Calculated properties

Task: estimate the MACE-MPA-0 (machine-learned potential) result for Sr2Ga3 (Cmcm) (remark: without LO-TO splitting).
Answer: highest zone-center phonon 178 cm-1

Task: estimate the r²SCAN result for monoclinic AgBS2 (P21, No. 4) (remark: without LO-TO splitting).
Answer: highest zone-center phonon 911 cm-1

Q: What does PET-OMat-S (machine-learned potential) give for cubic MnMoV2 (Fm-3m, No. 225) (remark: without LO-TO splitting)?
A: The highest zone-center phonon is 274 cm-1.

Q: What does PET-OMat-S (machine-learned potential) give for rhombohedral Fe2Sb3 (R-3c, No. 167) (remark: without LO-TO splitting)?
A: The highest zone-center phonon is 260 cm-1.

Task: estimate the PET-OMat-S (machine-learned potential) result for monoclinic Pd2Co (C2/m, No. 12) (remark: without LO-TO splitting).
Answer: highest zone-center phonon 246 cm-1

Task: estimate the GGA-PBEsol result for orthorhombic V3SiC (Pnma, No. 62) (remark: without LO-TO splitting).
Answer: highest zone-center phonon 747 cm-1

Task: estimate the SevenNet-l3i5 (machine-learned potential) result for Sr2Au (Pnnm) (remark: without LO-TO splitting).
Answer: highest zone-center phonon 106 cm-1

Q: What does MACE-MPA-0 (machine-learned potential) give for rhombohedral CoRh4 (R-3m, No. 166) (remark: without LO-TO splitting)?
A: The highest zone-center phonon is 244 cm-1.

Q: What does SevenNet-0 (machine-learned potential) give for monoclinic Nb5HfC4 (C2/m, No. 12) (remark: without LO-TO splitting)?
A: The highest zone-center phonon is 639 cm-1.

Task: estimate the GGA-PBEsol result for RbMgMnCl6 (C2) (remark: without LO-TO splitting).
Answer: highest zone-center phonon 357 cm-1

Q: What does GGA-PBEsol give for orthorhombic TlCs2As (Amm2, No. 38) (remark: without LO-TO splitting)?
A: The highest zone-center phonon is 153 cm-1.

Task: estimate the PET-OMat-S (machine-learned potential) result for trigonal SnAlBaH (P3m1, No. 156) (remark: without LO-TO splitting).
Answer: highest zone-center phonon 1292 cm-1

Q: What does GGA-PBEsol give for tetragonal Pd4Nb (I4/m, No. 87) (remark: without LO-TO splitting)?
A: The highest zone-center phonon is 202 cm-1.

Q: What does PET-OMAD-S (machine-learned potential) give for tetragonal Sn2Zn2Ca (I4/mmm, No. 139) (remark: without LO-TO splitting)?
A: The highest zone-center phonon is 248 cm-1.

Q: What does PET-OMat-S (machine-learned potential) give for RhPtNiGa (F-43m) (remark: without LO-TO splitting)?
A: The highest zone-center phonon is 205 cm-1.

Q: What does MACE-MPA-0 (machine-learned potential) give for hexagonal AuIr2Y3Mg3 (P-62m, No. 189) (remark: without LO-TO splitting)?
A: The highest zone-center phonon is 277 cm-1.